Simulation summary

Calculations on a complex of substitutional phosphorus on the silicon site and interstitial hydrogen in 4H-silicon carbide (#186) (lowest-energy configuration for each charge state) with hybrid DFT (HSE06) (remark: not checked against measurements) yield a lowest principal value of the elastic dipole (positive if it expands the crystal) (charge 0) of -1.8 eV, a middle principal value of the elastic dipole (positive if it expands the crystal) (charge 0) of 0.0 eV and a highest principal value of the elastic dipole (positive if it expands the crystal) (charge 0) of 1.9 eV.